hybrid DFT (HSE06) gives ordered Mg<sub>0.25</sub>Cd<sub>0.75</sub>Se (P-43m) (remark: doubtful: it includes the strain energy of another functional's geometry) an energy of mixing ΔE<sub>mix</sub> (reference states: MgSe and CdSe, both in space group F-43m) of 1.320 meV per atom.
LDA (VWN) predicts that ordered Mg<sub>0.5</sub>Cd<sub>0.5</sub>Se (P-4m2) (remark: doubtful: it includes the strain energy of another functional's geometry) has an energy of mixing ΔE<sub>mix</sub> (reference states: MgSe and CdSe, both in space group F-43m) of 1.792 meV per atom.